DFT results

CuZn2F8 (P-1)
functional: r²SCAN+rVV10
m_e* (DOS): 20 m_0
effective density of states in the conduction band at room temperature: 2.3e+21 cm^-3
separation between the lowest conduction band and the next one of the same spin: 0.56 eV
effective mass of holes: 5.4 m_0
hole DOS mass m_dh: 9.2 m_0
effective valence band density of states (300 K): 7e+20 cm^-3

ZnGa3Al4 (Pmna)
functional: r2SCAN
E_form: 0.08 eV per atom

KCuUSe4 (P2_1/m)
functional: r²SCAN+rVV10
DOS-weighted average of E − E_F over occupied U 5f states: -0.83 eV
Se 4p orbital occupancy per atom: 4.5
DOS-weighted average of E − E_F over occupied Se 4p states: -2.65 eV

CaAg2S2 (P-3m1)
functional: r2SCAN
E_form: -1.04 eV per atom

FrBa2Cr2F11 (I4/mmm)
functional: HSE06
magnitude of the largest Cr magnetic moment within atomic spheres: 2.41 Bohr magnetons

Sr6CuZn (Amm2)
functional: r2SCAN
worst-axis ρ_0λ: 44.6 ×10⁻¹⁶ Ω m²
current spin polarization: 10 %

CaAgPO4 (Cmcm)
functional: r2SCAN
elastic shear modulus: 42.4 GPa
Young's modulus: 112 GPa
Poisson's ratio: 0.32
mass density: 4.49 g/cc
bulk modulus: 103 GPa
universal elastic anisotropy index: 0.32

PrRhGe3 (I4mm)
functional: r2SCAN
first-neighbor distance r(Rh–Ge): 2.40 Å
first-neighbor distance r(Pr–Ge): 3.22 Å

AgMo6Br13 (P-1)
functional: r²SCAN+U+rVV10
calculated smallest valence-to-conduction band separation at the same k-point: 2.35 eV

Sr2Pt4InSn3 (P-4m2)
functional: r2SCAN
spectral width of the hyperbolic regime: 0.00 eV
avg. Im ε_inter for λ from 800 to 2500 nm: 36

Cs2HfI6 (Fm-3m)
functional: r²SCAN+rVV10
calculated smallest valence-to-conduction band separation at the same k-point: 2.44 eV
calculated fundamental gap including spin–orbit effects: 2.19 eV

Ba2ScBi2 (Ibam)
functional: r²SCAN+rVV10
DOS at the Fermi level: 0.26 per eV per atom